According to r2SCAN+rVV10, an unsupported 2-cation-layer ZrO2 (001) slab cleaved from the tetragonal P42/nmc phase (indexed with a = 3.6 Å, b = 3.6 Å, c = 5.2 Å, coverage of 2 H2O per 26 Å² on each surface) (remark: not checked against measurements; it may have no barrier to the lower form; sensitive to the arrangement of H; only metastable) has an effective coordination number in cation layer 1, counted from the surface with the higher vacuum level of 7.4 and an effective coordination number in cation layer 2, counted from the surface with the higher vacuum level of 6.9. At the r2SCAN+rVV10 level, a free-standing (110) film of 4 cation layers cut from α-PbO2-type (Pbcn) TiO2 (indexed on a 4.5 × 5.5 × 4.9 Å cell, with 2 H2O taken up on each face per 35 Å² cell) (remark: not checked against measurements) shows an effective coordination number (ECoN) of cation layer 1, counted from the surface (average of the two surfaces) of 5.4 and an effective coordination number (ECoN) of cation layer 2, counted from the surface (average of the two surfaces) of 5.6. According to r2SCAN+rVV10, a free-standing (100) film of 6 cation layers cut from body-centred tetragonal (P42/mnm) AlN (Miller indices referred to a 5.3 × 5.3 × 3.1 Å cell, 2×1 surface cell, 2 HF adsorbed per 33 Å² cell on each surface) (remark: not checked against measurements) has an effective coordination number (ECoN) of cation layer 1, counted from the surface (average of the two surfaces) of 3.9, an effective coordination number (ECoN) of cation layer 2, counted from the surface (average of the two surfaces) of 4.0 and an effective coordination number (ECoN) of cation layer 3, counted from the surface (average of the two surfaces) of 4.0.